formula	symmetry	theory	result
SrCo2Si	P63/mmc	r²SCAN + SOC	orbital moment μL of Si for spins parallel to the c axis 0.003 μB; orbital magnetic moment of silicon with spins along the a axis 0.001 μB
Rb2MnO3	Cmcm	r²SCAN + SOC	orbital moment μL of Mn for b-axis magnetisation -0.014 μB
Zr5MnFe4	P4/mmm	r²SCAN + SOC	orbital moment μL of Mn for spins parallel to the c axis -0.003 μB; orbital magnetic moment of manganese with spins along the a axis -0.006 μB
CoRhIr6	P4/mmm	r²SCAN + SOC	orbital magnetic moment of cobalt with spins along the a axis 0.067 μB; orbital magnetic moment of rhodium with spins along the a axis -0.018 μB; orbital moment μL of Co for spins parallel to the c axis 0.057 μB; orbital moment μL of Rh for spins parallel to the c axis 0.009 μB
Sc3Fe7Ga2	R-3m	r²SCAN + SOC	orbital moment μL of Ga for spins parallel to the c axis 0.000 μB; orbital magnetic moment of gallium with spins along the a axis -0.002 μB
CoRu3Al4	I4/mmm	r²SCAN + SOC	orbital magnetic moment of cobalt with spins along the a axis 0.034 μB; Co orbital moment for magnetization along [0 1 0.05] 0.034 μB
YCrCl6	C2	r²SCAN + SOC	Cr orbital moment for magnetization along [0.27 0 1] -0.016 μB
YCo2Ga3	Cmcm	r²SCAN + SOC	orbital magnetic moment of cobalt with spins along the a axis 0.061 μB
Zr6MnSi2	P-62m	r²SCAN + SOC	orbital moment μL of Mn for spins parallel to the c axis -0.005 μB; orbital magnetic moment of manganese with spins along the a axis -0.007 μB
YHfCo2	P4/mmm	r²SCAN + SOC	orbital moment μL of Hf for spins parallel to the c axis -0.028 μB; orbital magnetic moment of yttrium with spins along the a axis -0.013 μB; orbital magnetic moment of hafnium with spins along the a axis -0.022 μB
FePt12In3	P4/mmm	r²SCAN + SOC	orbital moment μL of Fe for spins parallel to the c axis 0.066 μB; orbital magnetic moment of iron with spins along the a axis 0.062 μB
TiMnCu4Al2	P4/mmm	r²SCAN + SOC	orbital moment μL of Mn for spins parallel to the c axis 0.008 μB; orbital magnetic moment of manganese with spins along the a axis 0.006 μB
Cr2TiS4	C2/m	r²SCAN + SOC	Cr orbital moment for magnetization along [0.01 0 1] -0.015 μB; Ti orbital moment for magnetization along [0.01 0 1] -0.011 μB; orbital moment μL of Cr for b-axis magnetisation -0.015 μB
V2Pd8Ag	C2/m	r²SCAN + SOC	V orbital moment for magnetization along [−0.14 0 1] 0.030 μB; V orbital moment for magnetization along [0.82 0 1] 0.021 μB
NaMnBrCl2	Cmcm	r²SCAN + SOC	orbital magnetic moment of manganese with spins along the a axis 0.009 μB; orbital moment μL of Mn for b-axis magnetisation 0.009 μB
CrMnFe6	R-3m	r²SCAN + SOC	orbital moment μL of Mn for spins parallel to the c axis -0.001 μB; orbital magnetic moment of chromium with spins along the a axis -0.017 μB; orbital magnetic moment of manganese with spins along the a axis 0.009 μB
Sr2FeSbO6	Fm-3m	r²SCAN + SOC	orbital moment μL of Fe for spins parallel to the c axis 0.014 μB; orbital magnetic moment of iron with spins along the a axis 0.015 μB
TiMn6Si6	P6/mmm	r²SCAN + SOC	orbital moment μL of Mn for spins parallel to the c axis 0.021 μB; orbital magnetic moment of manganese with spins along the a axis 0.015 μB
FePd14Zn	Amm2	r²SCAN + SOC	orbital magnetic moment of iron with spins along the a axis 0.065 μB; orbital moment μL of Fe for b-axis magnetisation 0.067 μB
Ni4Rh2Zn	C2/m	r²SCAN + SOC	Rh orbital moment for magnetization along [1 0 −0.58] 0.049 μB; orbital moment μL of Rh for b-axis magnetisation 0.051 μB
Ti5MnSb2	I4/mcm	r²SCAN + SOC	orbital moment μL of Mn for spins parallel to the c axis 0.003 μB; orbital magnetic moment of manganese with spins along the a axis 0.005 μB
NbMnRh6	P4/mmm	r²SCAN + SOC	orbital moment μL of Mn for spins parallel to the c axis 0.024 μB; orbital magnetic moment of manganese with spins along the a axis 0.019 μB
Li2MnS3	C2/m	r²SCAN + SOC	orbital moment μL of Mn for b-axis magnetisation 0.001 μB; Mn orbital moment for magnetization along [0.15 0 1] 0.002 μB
CaFeBN	P4/nmm	r²SCAN + SOC	orbital moment μL of Fe for spins parallel to the c axis 0.044 μB; orbital magnetic moment of iron with spins along the a axis 0.079 μB